## α-quartz SiO2(0001) with 9.7 geminal silanols per nm², Cl atom (bonded to Ta; Cl-Ta 2.26 Å) of intact adsorbed TaCl5, coverage 0.70 per nm²
r²SCAN ΔSCF on r²SCAN+rVV10 geometries results
remark: its lab check passed, but had no case like this
EB(Cl 2p3/2) (adsorbate-free surface E_vac = 0, calibrated to one experimental line): 205.29 eV

## amorphous oxide with a metal composition of In:Ga:Zn = 1:3:2, Ga atom (bonded to 4 O at 1.81 to 1.90 Å) (the higher in coupling of 2 such), defect-free, quenched sample 7
LAK on r²SCAN geometries results
remark: such values missed their lab check; a learned potential made the glass
⁷¹Ga quadrupole coupling C_Q (eQV_zz/h): 19.7 MHz

## Os [P6₃/mmc], free-standing [0001] NW (diameter 0.64 nm), 10 atoms per repeat
RPBE on rescaled r²SCAN geometries results
remark: functionals differ widely on its moments
max. site magnetic moment: 0.30 μ_B
min. on-site moment μ_min (negative if antiparallel to μ_max): -0.30 μ_B
sum of local magnetic moments per 10-atom cell: 0.00 μ_B

## BN [F-43m], in tension along [100], other stresses relaxed
RPBE results
remark: not checked against measurements; in r2SCAN an instability sets in before the peak
engineering strain corresponding to the ideal tensile strength: 42.5 %

## Rh [Fm-3m], free-standing 1.32 nm thick (111) film, 6 atomic layers, 300 K, current along [10-1]
RPBE on rescaled r²SCAN geometries results
remark: not checked against measurements; functionals differ widely on its moments
Sharvin conductance per unit width: 31.4 G₀/nm
specific ballistic conductance Gb/A: 1.82 ×10¹⁵ S/m²
ballistic G/A as a fraction of the bulk value: 0.807
conductivity normalised by its bulk value at the same constant τ: 0.631

## wurtzite-phase Al₀.₇₅Sc₀.₂₅N(0001) layer between two tungsten (110) contacts held at the same potential, 8 cation planes thick, ordered alloy with zigzag chains of the rarer cation, bcc W strained to fit the film, abrupt single-domain model
RPBE on r²SCAN+rVV10 geometries results
remark: the same calculation in r2SCAN+rVV10 missed its lab check; the electrode is strained by up to 6.7%; includes any change in the interface's bonding
switching-induced shift of the electron injection barrier (P away from minus toward the electrode): -0.86 eV

## Ti(OMe)4 adsorbed on Si(100)-(2×1), with one Cl on each dimer atom, coverage 0.85 per nm², reacted: TiC4H12O4Cl (with Cl from the surface, on Si)
rev-vdW-DF2//r²SCAN+rVV10 results
remark: not checked against measurements; counts from the monomer, though the vapour can be largely dimers; other products may be lower
reactive adsorption energy E_ads vs. gas-phase adsorbate (more negative = stronger binding): -0.63 eV

## post-reactive complex for AlF₃ + AlH(CH₃)₂ → AlHF₂ + Al(CH₃)₂F (ligand exchange, gas phase), singlet
r²SCAN-D4//ωB97X-D3(BJ) results
remark: not checked against measurements
H_rel (298 K, separated reactants as zero): -225.9 kJ mol⁻¹

## rhombohedral AlF₃, point defect Mo_Al
r²SCAN with HSE06 band edges results
zero-phonon line (ZPL) for electron capture at q = +1: 5.92 eV
E_rel (e⁻ capture at q = +1): 1.43 eV
mean energy of the phonons coupled to electron capture by a center of charge +1: 87 meV
lower bound on the electron–phonon coupling strength (Huang–Rhys S) for electron capture at defect charge +1: 16.4
classical electron capture barrier for charge state +1: 3.52 eV
emission linewidth at 300 K for electron capture by the +1 charge state: 0.86 eV

## amorphous Si3N4 with 4.3 NH2 and 4.3 NH per nm², methoxo(methyl)bis(methylcyclopentadienyl)hafnium adsorbed on a full inhibitor layer of acetic acid (bound by AcOH + NH2* → C2H3O2* + NH3; 4.3 per nm²), less one molecule per cell,, 1.16 nm² cell
rev-vdW-DF2//r²SCAN+rVV10 results
remark: not checked against measurements; one patch of a glass that a learned potential made; the slab has a lower form
energy change on adsorption of the intact molecule (negative if bound): -0.95 eV

## reaction Si(CH3)2(N(CH3)2)* → N(CH3)2* + Si(CH3)2* on Mo(110)
harmonic transition-state theory on r²SCAN+rVV10//rev-vdW-DF2 results
remark: the same calculation in rev-vdW-DF2 missed its lab check on barriers
base-10 logarithm of the forward reaction rate constant in s⁻¹ at 200 °C: 6.1
base-10 logarithm of the forward reaction rate constant in s⁻¹ at 300 °C: 7.5
base-10 logarithm of the forward reaction rate constant in s⁻¹ at 400 °C: 8.4
log10 of the reverse rate constant in s⁻¹ at 300 °C, per site at unit coverages: 4.9

## InGaZnO₄ with an amorphous structure, O atom (bonded to 1 In and 3 Zn; 2.80 Å from the defect) at interstitial H (charge +1; as a hydroxyl; nearest metals Ga at 2.5 Å, Zn at 2.5 Å, Zn at 2.5 Å, Zn at 2.6 Å and Ga at 3.0 Å)
HSE06 on r²SCAN geometries results
remark: such values missed their lab check; a learned potential made the glass
C_Q (e²qQ/h) of ¹⁷O: 3.60 MHz